First-principles data

crystal, space group, system, functional, remark, result, observed
Zn3MgSe2Te2, P3m1, -2.4% biaxial strain in the (0001) plane, HSE06, without LO-TO splitting, highest zone-center phonon frequency 316 cm⁻¹, -
β-Co2As2O7, -, at 15 GPa, PBEsol+U+SOC, -, net magnetic moment 0.5 μB per atom, -
Zr2S3Se, P-3m1, -, B3LYP, -, calculated smallest direct gap 1.951 eV, -
In4GaP2As3, I-4m2, -, HSE06, -, calculated band gap 0.8 eV, -
Al3Cu2Y, P6/mmm, -, AM05, without LO-TO splitting, highest zone-center phonon frequency 496 cm⁻¹, -
La2AsSe, P4/mmm, -, HSE06, -, density of states within about 0.2 eV of the Fermi level 0.300 states/eV per atom; mean Fermi velocity 8.295 10⁵ m/s, -
NiAu5, P4/mmm, -, r2SCAN, -, elastic constant C33 176.8 GPa; elastic constant C44 39.06 GPa; Poisson's ratio (Hill average) 0.418; longitudinal speed of sound in a polycrystal 3.346 km/s; transverse speed of sound in a polycrystal 1.253 km/s; elastic Debye temperature 166.9 K, -
Sr2LaFeO6, Fm-3m, -, PBEsol, not the ground state; without LO-TO splitting, highest zone-center phonon frequency 758 cm⁻¹, -
Ir2As2TeSe, P2_1, -, rev-vdW-DF2, doubtful, mean electron effective mass 0.34 electron masses, -
Ge3Te4, R-3m, -, optB86b-vdW, doubtful: it includes the strain energy of another functional's geometry, formation energy -0.1 eV per atom, -
kesterite-type SnCu2MgSe4, -, +3% shear strain between [110] and [001], SevenNet-0 (machine-learned potential), -, lowest optical phonon at the zone centre (negative if imaginary) 47.17 cm⁻¹, -
AlGa3AsN3, Pm, -, r2SCAN, -, volume 14 Å³ per atom, -
La3P2S, Immm, -, PBEsol, -, elastic Debye temperature 329.4 K, -
K2HOCl, P2_1/m, +2% uniaxial strain along [001], r2SCAN, -, volume 21 Å³ per atom, -
AgCuFr2O4, Amm2, -, r2SCAN, doubtful: two programs disagree under PBEsol, mean electron effective mass 2.99 electron masses, -
InAl4P3Se3, Pmm2, on the lattice of Al4GaP3Se3, PBEsol, doubtful, static dielectric constant 10, -
IrPt2Ni, Pmmm, -, r2SCAN, doubtful, shear modulus (Hill average) 86.74 GPa; Young's modulus (Hill average) 234.6 GPa; Poisson's ratio (Hill average) 0.352; longitudinal speed of sound in a polycrystal 4.478 km/s; transverse speed of sound in a polycrystal 2.140 km/s; elastic Debye temperature 296.9 K, -
Cr2MgO5, Cmcm, -, r2SCAN, -, lattice constant a 3.601 Å; lattice constant b 9.927 Å; lattice constant c 11.10 Å; density 3.488 g/cm³; mean distance to the nearest neighbour 1.788 Å, -
CdBa3N2O, P4/mmm, -, PBEsol, -, bulk modulus 62 GPa, -
NbTl3S4, I-43m, -, MGGAC, -, calculated band gap 2.8 eV, band gap = 2.58 eV
Tl2H2I3Br, Fmm2, -1% biaxial strain in the (001) plane, r2SCAN, -, "energy relative to the unstrained cell 0.596 meV/atom; mean in-plane stress, positive in tension -0.299 GPa", -
Al3PtTi2, Cmmm, -, r2SCAN, -, calculated band gap 0.0 eV, -
rhombohedral Ni3C, -, -, r2SCAN, without LO-TO splitting, highest zone-center phonon frequency 686 cm⁻¹, -
Lu2BaS4, Fd-3m, -, HSE06, -, formation energy -2.2 eV per atom, -
GaIn6LuN8, P3m1, -, HSE06, -, calculated band gap 1.1 eV, -
ZnAu2Ti, P4/mmm, -, PBEsol, -, density 13.29 g/cm³; mean distance to the nearest neighbour 2.741 Å; lattice constant a 2.987 Å; lattice constant c 7.105 Å; mean distance from the Ti site to its 14 nearest neighbours 2.960 Å, -
Hg4Mg2SeS5, Cm, -, PBEsol, -, hole mass (harmonic mean over directions) 0.282 m_e; shear modulus (Hill average) 15.67 GPa; Young's modulus (Hill average) 43.04 GPa; highest zone-centre vibration of the computed cell 343.0 cm⁻¹; energy of mixing from MgHg2S3 and MgHg2Se3 in the Cmc21 structure 7.258 meV/atom; Poisson's ratio (Hill average) 0.374, -
AlTaTi2C2, P3m1, -, r2SCAN, -, resistivity from phonons at 300 K (in the basal plane) 28.93 μΩ cm; resistivity from phonons at 300 K (along c) 84.34 μΩ cm; electron-phonon coupling constant λ 0.265; electrons' mean free path at 300 K 9.489 nm, -
In2ZnLaMg, I4mm, -, SevenNet-0 (machine-learned potential), -, formation energy -0.3 eV per atom, -
VHfSe2Te2, P-6m2, -, BEEF-vdW, without LO-TO splitting, highest zone-center phonon frequency 289 cm⁻¹, -
BiZr2Sb, R3m, -, PBEsol, -, density of states within about 0.2 eV of the Fermi level 0.300 states/eV per atom; mean Fermi velocity 3.022 10⁵ m/s, -
PtHf2S5Se, P3m1, -1% uniaxial strain along [1-100], r2SCAN+D3(BJ), -, "energy relative to the unstrained cell 1.029 meV/atom; uniaxial stress, positive in tension -1.528 GPa", -